DFT results

compound; space group; case; theory; remark; result
BiAlO3 (bismuth aluminum oxide); Pcca, orthorhombic; (001)-oriented surface, t_film = 4.9 Å; SOGGA; -; electron affinity (EA) 2.5 eV
CaLa2ZrO6 (calcium lanthanum zirconium oxide); R-3, rhombohedral; (11-20)-oriented surface, t_film = 6.0 Å; DFT-r2SCAN; -; electron affinity (EA) 1.6 eV
V3PtN (vanadium platinum nitride); Pm-3m, cubic; C replacing N, 1 in every 7 substituted; DFT-r2SCAN; -; mean density of states in a window of roughly ±0.4 eV centred on E_F 0.888 states/eV per atom
BaSr2MgSi2O8; P-3m1; Cl substituting for O (6-fold site), 1 in 24; DSH; doubtful; calculated widest gap in the density of states around E_F 3.925 eV